{"compound": "TiMo3S2Te6", "space_group": "P3m1", "system": "neutral antisite Mo on the Te sublattice (Mo_Te) (site 4 of 6), supercell size: 36 atoms, reference: pure elements", "method": "DFT (LDA)", "remark": "doubtful: it includes the strain energy of another functional's geometry", "energy of formation [eV]": 4.33}
{"compound": "CaW2B6", "space_group": "Immm", "system": "neutral N interstitial defect (N_i), supercell size: 27 atoms, reference: pure elements", "method": "rev-vdW-DF2", "remark": "doubtful: it includes the strain energy of another functional's geometry", "energy of formation [eV]": 0.99}
{"compound": "Cs2Cd2AsBi", "space_group": "P4mm", "system": "neutral Cs self-interstitial (Cs_i), supercell size: 24 atoms, reference: pure elements", "method": "DFT-HSE06", "remark": "doubtful: it includes the strain energy of another functional's geometry", "energy of formation [eV]": 2.14}
{"compound": "Hf2TaS2Se4", "space_group": "P3m1", "system": "neutral Ta vacancy, 36-atom cell, from the pure elements", "method": "rVV10", "energy of formation [eV]": 2.59}
{"compound": "Mn2Pt9Pd", "space_group": "P4/mmm", "system": "neutral vacant Pd site (Va_Pd), supercell size: 48 atoms, reference: pure elements", "method": "BEEF-vdW", "remark": "doubtful: it includes the strain energy of another functional's geometry", "energy of formation [eV]": 0.68}
{"compound": "HfTa4VC4", "space_group": "P2/m", "system": "neutral vacant Ta site (Va_Ta) (site 1 of 2), supercell size: 30 atoms, reference: pure elements", "method": "DFT-r2SCAN", "energy of formation [eV]": 5.58}
{"compound": "Hf4AuSnN2", "space_group": "P-6m2", "system": "neutral Hf-on-Au antisite, 32-atom cell, from the pure elements", "method": "DFT-r2SCAN", "energy of formation [eV]": 1.62}
{"compound": "In3Ga4PAs6", "space_group": "P1", "system": "neutral antisite Ga on the As sublattice (Ga_As) (site 2 of 6), supercell size: 28 atoms, reference: pure elements", "method": "SevenNet-0 (machine-learned potential)", "energy of formation [eV]": 1.12}
{"compound": "La2Ir4GeSi3", "space_group": "P-4m2", "system": "neutral vacant Si site (Va_Si) (5-fold site), supercell size: 30 atoms, reference: pure elements", "method": "DFT-PBEsol", "energy of formation [eV]": 3.97}
{"compound": "tetragonal perovskite SrNbO3", "space_group": "I4/mcm", "system": "neutral vacant Sr site (Va_Sr), supercell size: 40 atoms, reference: pure elements", "method": "SevenNet-l3i5 (machine-learned potential)", "energy of formation [eV]": 2.09}
{"compound": "Sr7Pd2Ag2", "space_group": "Imm2", "system": "neutral antisite Ag on the Sr sublattice (Ag_Sr) (next to 3 Ag), supercell size: 33 atoms, reference: pure elements", "method": "DFT-r2SCAN", "energy of formation [eV]": 0.60}
{"compound": "In3AlAs2Sb2", "space_group": "P1", "system": "neutral antisite Sb on the In sublattice (Sb_In) (site 2 of 3), supercell size: 32 atoms, reference: pure elements", "method": "PET-OMat-S (machine-learned potential)", "energy of formation [eV]": 1.29}
{"compound": "Ta2PdSe6", "space_group": "C2/m", "system": "neutral vacant Se site (Va_Se) (site 2 of 3), supercell size: 27 atoms, reference: pure elements", "method": "r2SCAN+rVV10", "energy of formation [eV]": 2.40}
{"compound": "CdSn3Se4", "space_group": "R-3m", "system": "neutral Cu interstitial defect (Cu_i), supercell size: 32 atoms, reference: pure elements", "method": "PET-OMat-S (machine-learned potential)", "energy of formation [eV]": 0.75}
{"compound": "SrBiO3", "space_group": "R3", "system": "neutral Li interstitial, 30-atom cell, from the pure elements", "method": "DFT-HSE06", "remark": "doubtful: it includes the strain energy of another functional's geometry", "energy of formation [eV]": -1.29}
{"compound": "Ca3YAl8", "space_group": "P3m1", "system": "neutral B interstitial, 36-atom cell, from the pure elements", "method": "DFT-HSE06", "remark": "doubtful: it includes the strain energy of another functional's geometry", "energy of formation [eV]": 1.43}